We ran HSE06 hybrid DFT on the (Cl_{O}–Al_{Zr}) defect complex in monoclinic zirconia (charge +1, spin 1/2, on the O site with 3 Zr at a mean 2.09 Å, about C1 symmetry, nucleus: Cl with 1 Al at 2.31 Å, 2 Zr at 2.52 to 2.55 Å and 1 O at 2.63 Å, part of the defect, 2.63 Å from the atom with the most spin) (remark: this charge is never the stable one) and found that its ³⁵Cl NQCC is 18.6 MHz, its quadrupolar asymmetry parameter η_Q is 0.50, its Voronoi spin population of the atom is 0.053 electrons, its integrated s spin density inside the atomic PAW sphere is 0.002 electrons, its spin-up minus spin-down p occupation in the atom's PAW sphere is 0.045 electrons and its d-orbital spin population in the atom's PAW sphere is 0.001 electrons.